Task: estimate the PBEsol result for In substituting for Al in TbAl2 (Fd-3m) (1 in 16).
Answer: density of states within about 0.4 eV of the Fermi level 2.414 states/eV per atom, spin polarisation near the Fermi level -78.40 %, net spin moment of the cell 49.68 μB and largest spin moment on one atom 6.046 μB

Task: estimate the r²SCAN+rVV10 result for CrMnPd6 (P4/mmm).
Answer: density of states within about 0.4 eV of the Fermi level 1.064 states/eV per atom, spin polarisation near the Fermi level 22.42 % and largest spin moment on one atom 4.283 μB

Q: What does r2SCAN give for MoPtNi2 (I4/mmm)?
A: The density of states within about 0.4 eV of the Fermi level is 0.806 states/eV per atom.

Q: What does PBEsol give for Hf4Ni3Au (Pm)?
A: The density of states within about 0.4 eV of the Fermi level is 0.731 states/eV per atom.

Task: estimate the PBEsol result for WCo5Pt6 (Cmmm).
Answer: density of states within about 0.4 eV of the Fermi level 1.105 states/eV per atom, spin polarisation near the Fermi level -51.82 %, shear modulus (Hill average) 133.5 GPa, Young's modulus (Hill average) 342.4 GPa, largest spin moment on one atom 1.853 μB and Poisson's ratio (Hill average) 0.282

Task: estimate the r2SCAN result for a neutral vacant Cu site (Va_Cu) in Y2Rh3Cu (R-3m) (24 atoms/cell).
Answer: density of states within about 0.4 eV of the Fermi level 0.772 states/eV per atom

Task: estimate the LDA result for Zn substituting for Cu (Zn_Cu) in ZrRhCuSi2 (I-4m2) (1 in every 5 substituted).
Answer: density of states within about 0.4 eV of the Fermi level 0.425 states/eV per atom

Q: What does HSE06 give for Hf substituting for Ta in A15 Ta3Au (Pm-3n) (1 in 24) (remark: doubtful: the average over energy may be far from the value at the Fermi level itself, and can even change the other way)?
A: The density of states within about 0.4 eV of the Fermi level is 0.874 states/eV per atom.